DFT results

Formula; Space group; System; Method; Remark; Electron effective mass [mₑ]
Cu2SO4 (copper(I) sulfate); Fddd, orthorhombic; isolated sheet, 1 layer; rVV10; -; 0.86
Li1 Na1 Te4 Zn3; P-43m, cubic; -; PBEsol; -; 0.11
Sb2Se3; Pnma; sheet, 2 layers; r2SCAN+D3(BJ); doubtful; 0.20
Cd5HgS3TeSe2; Pm; -; mBJ; -; 0.18
monoclinic germanium phosphide; -; -; LDA; -; 0.40
Ge3 Mg1 O6 Sn2; Pmm2, orthorhombic; -; r2SCAN+rVV10; -; 0.52
ordered Sn0.5Ge0.5Se; P21/m, monoclinic; -; rev-vdW-DF2; -; 0.21
ordered In0.5Ga0.5S; R3m, rhombohedral; -; r2SCAN+D3(BJ); -; 0.20
Cd2 Mg2 O1 S5 Zn2; Cm, monoclinic; -; PBE+D3(BJ); -; 0.20
ordered Hf0.5Zr0.5SnS4; Pm, monoclinic; isolated sheet, 2 layers; optB88-vdW; -; 0.64
Al8AsPSb6; Amm2; -; r2SCAN; -; 0.24
Ge1 O16 Si4 Sn2 Zr1; Fmmm, orthorhombic; -; PBEsol; -; 0.33